Computed values

1. Ti₃AlC(001)/m-HfO₂(001)/Ti₃AlC(001) MIM structure, Hf atom (bonded to 6 O at 2.04 to 2.47 Å and 1 H at 2.05 Å; bonded to the added H; 2.9 Å into the monoclinic HfO2(001) from the electrode's outer plane) at interstitial H (1.8 Å into the monoclinic HfO2(001) from the electrode's outer plane) in a stack: PBEsol ΔSCF on r²SCAN geometries (remark: atoms' shifts narrowly missed their lab check; one small model of the interface; the stack's own moments are left out; a final state screened by an electron from the metal, up to 1 eV under the poorly screened one; the oxide's binding energies are probably too high) Hf 4f binding-energy shift from gaseous HfF₄ (Fermi-level reference for the solid, vacuum-level reference for the gas) -8.55 eV